Formula, Symmetry, Case, Method, Result
triclinic In₄Sn₃O₁₂(1 1 2), P1̄, -, DFT-r2SCAN, E_vac − E_VBM 7.02 eV
TaW5Si2, Pmma, -, DFT-r2SCAN, average volume per atom 15.2 Å3/atom
orthorhombic Mo₁₉Si₅B₁₆(0 0 1), Pmm2, -, RPBE, RPBE ΔE_ads(*O) -0.39 eV
hexagonal tricalcium silicate, P6₃mc, -, "G₀W₀@r2SCAN, before the exciton", "computed E_g (G0W0, no excitonic correction) 5.27 eV"
Ta4Ni25, I-43m, -, DFT-r2SCAN, computed energy gap 0.00 eV
tetragonal Pd₂CuAl(1 1 2), I4/mmm, -, DFT-r2SCAN, WF 4.80 eV
orthorhombic CsRbSe₂, Pmc2₁, -, DFT-HSE06, computed energy gap 2.20 eV
monoclinic trivanadium heptoxide, P2₁/c, -, r2SCAN+U, maximum on-site magnetic moment 0.75 μ_B; μ_0M_s 0.08 T
NaMn5Ir4As, P4/nmm, -, DFT-r2SCAN, net magnetization 0.00 μ_B/atom
orthorhombic Rb₄TiNb₁₈O₄₉, Immm, -, DFT-r2SCAN, mass per unit volume 4.32 g cm⁻³; atomisation energy per atom 6.52 eV atom⁻¹
NiAs-type nickel bismuthide(101̄1), P6₃/mmc, spin-unpolarized, DFT-r2SCAN, WF 4.34 eV
triclinic Sn(AsO₄)(OH)·H₂O, P1̄, -, DFT-r2SCAN, net magnetization 0.00 μ_B/atom